First-principles data

1. CoNiB [Ima2]: GGA-PBEsol density of states within about 0.4 eV of the Fermi energy 1.106 states/eV per atom, spin polarisation near the Fermi level -15.76 %, largest single-site spin moment (m_max) 0.273 μ_B
2. Ge7C [P-3m1], B substituting for C, 16.7% B: LAK density of states within about 0.4 eV of the Fermi energy 0.082 states/eV per atom
3. In2SbBi [P4mm], Sn-for-Sb substitution (SnSb), 25% Sn: GGA-PBE density of states within about 0.4 eV of the Fermi energy 0.416 states/eV per atom
4. NaLiPt4 [F-43m], Ag substituting for Na, 1 in 4: optB86b-vdW density of states within about 0.4 eV of the Fermi energy 0.426 states/eV per atom
5. NiAl [Cmmm], under +1.6% of biaxial strain in the (110) plane: GGA-PBEsol density of states within about 0.4 eV of the Fermi energy 0.433 states/eV per atom
6. InGaNSb [R3m], neutral In on the Ga site (InGa), 28-atom cell: revTPSS density of states within about 0.4 eV of the Fermi energy 0.245 states/eV per atom
7. Co2Ni2Cu3Pd [Pmm2]: GGA-PBE density of states within about 0.4 eV of the Fermi energy 1.031 states/eV per atom, spin polarisation near the Fermi level -54.50 %, largest single-site spin moment (m_max) 1.752 μ_B, ΔE_mix vs. Pmm2 CoNiCu2 and Pmm2 CoNiPd2 -0.256 meV per atom
8. AuIn2 [Fm-3m]: r²SCAN density of states within about 0.4 eV of the Fermi energy 0.330 states/eV per atom
9. HfZr3CN3 [R3m], neutral Hf on the Zr site (HfZr) (site 3 of 3), 32-atom cell: r²SCAN density of states within about 0.4 eV of the Fermi energy 0.258 states/eV per atom
10. B2 AlCo: DFT-LDA density of states within about 0.4 eV of the Fermi energy 0.506 states/eV per atom
11. WTiSe4 [P-6m2]: GFN1-xTB (tight binding) (remark: doubtful: it relaxed to a cell whose proportions differ from the given one's by over 8%) density of states within about 0.4 eV of the Fermi energy 0.512 states/eV per atom
12. CoAl3 [P4/mmm]: r²SCAN density of states within about 0.4 eV of the Fermi energy 0.422 states/eV per atom
13. Pt2Ge [P31m], Ga substituting for Ge (site 2 of 2), 1 in 9: LAK density of states within about 0.4 eV of the Fermi energy 0.243 states/eV per atom
14. HfZrS2Te2 [Pm], neutral Zr on the Hf site (ZrHf) (site 2 of 2), 24-atom cell: PBE+D3(BJ) density of states within about 0.4 eV of the Fermi energy 0.217 states/eV per atom
15. AlB2-type HfB2, neutral O at an interstitial site (O(i)), 24-atom cell: GGA-PBEsol density of states within about 0.4 eV of the Fermi energy 0.139 states/eV per atom
16. L11 AgSbTe2, neutral Li at an interstitial site (Li(i)), 28-atom cell: r²SCAN density of states within about 0.4 eV of the Fermi energy 0.206 states/eV per atom